Simulation summary

gas-phase reaction Co(iPr-amd)2 → Co(iPr-amd)(CH3) + CH3CH(CH3)NCNCH(CH3)CH3, iPr-amd: N,N'-diisopropylacetamidinate by optB88-vdW//PBE0-D3(BJ) (remark: not checked against measurements) → reaction enthalpy at 298 K 222.2 kJ mol⁻¹
gas-phase protolysis Ir(MeCp)(chd) + HI → Ir(chd)I + MeCpH, MeCpH: 1-methylcyclopentadiene, chd: 1,3-cyclohexadiene by PBE0-D3(BJ)//ωB97X-D3(BJ) (remark: the same calculation in ωB97M-V missed its lab check on transition metals' reaction enthalpies) → enthalpy of reaction at 298 K 75.9 kJ mol⁻¹
the gas-phase reaction Ta((CH3)3CN)(N(CH3)2)3 → Ta((CH3)3CN)(CH3NCH2)(N(CH3)2) + HN(CH3)2 by ωB97M-V//PBE0-D3(BJ) (remark: not checked against measurements) → reaction enthalpy at 298 K 265.2 kJ mol⁻¹
the gas-phase oxidative addition CoCp(CO) + CH3OH → CoH(CH3O)Cp(CO) by PW6B95-D3(BJ)//ωB97X-D3(BJ) (remark: the same calculation in ωB97M-V missed its lab check on transition metals' reaction enthalpies) → enthalpy of reaction at 298 K 57.7 kJ mol⁻¹
vapor-phase conversion of TiBr4 and Al(CH3)2Cl into TiBr3Cl and Al(CH3)2Br by exchange of ligands by CCSD(T)//ωB97X-D3(BJ) (remark: not checked against measurements) → enthalpy of reaction at 298 K 4.1 kJ mol⁻¹
gas-phase reaction Al(Me-amd)I2 → Al(CH3NC(CH3)NCH2)I2 + H, Me-amd: N,N'-dimethylacetamidinate by rev-vdW-DF2//PBE0-D3(BJ) (remark: not checked against measurements) → reaction enthalpy at 298 K 356.5 kJ mol⁻¹
gas-phase reaction Ge(tBu)4 → GeH(tBu)3 + Me2C=CH2 by r2SCAN-D4//PBE0-D3(BJ) (remark: not checked against measurements) → reaction enthalpy at 298 K 50.6 kJ mol⁻¹
gas-phase reaction Ti(NMe2)3(OMe) → TiH(NMe2)3 + HCHO by ωB97M(2)//PBE0-D3(BJ) (remark: not checked against measurements) → reaction enthalpy at 298 K 243.9 kJ mol⁻¹
gas-phase reaction Fe(acac)2 + H2O → Fe(OH)(acac) + Hacac, acac: acetylacetonato by ωB97M-V//PBE0-D3(BJ) (remark: not checked against measurements) → reaction enthalpy at 298 K 97.6 kJ mol⁻¹, Gibbs free energy change of the reaction at 298 K and 1 bar 79 kJ mol⁻¹, Gibbs free energy change of the reaction at 500 K and 1 bar 65 kJ mol⁻¹, Gibbs free energy change of the reaction at 700 K and 1 bar 51 kJ mol⁻¹
gas-phase reaction Al(N(CH3)2)2I → Al(N(CH3)2)(CH3N)I + CH3 by r2SCAN-D4//PBE0-D3(BJ) (remark: not checked against measurements) → reaction enthalpy at 298 K 324.4 kJ mol⁻¹
gas-phase reaction SiH3(OEt) → SiH4 + MeCHO by ωB97M-V//PBE0-D3(BJ) (remark: not checked against measurements) → reaction enthalpy at 298 K 145.7 kJ mol⁻¹, Gibbs free energy change of the reaction at 298 K and 1 bar 103 kJ mol⁻¹, Gibbs free energy change of the reaction at 500 K and 1 bar 73 kJ mol⁻¹, Gibbs free energy change of the reaction at 700 K and 1 bar 43 kJ mol⁻¹
vapor-phase conversion of BCl3 and Al(CH3)3 into BCl2CH3 and Al(CH3)2Cl by exchange of ligands by PBE0-D3(BJ)//ωB97X-D3(BJ) (remark: not checked against measurements) → enthalpy of reaction at 298 K -113.0 kJ mol⁻¹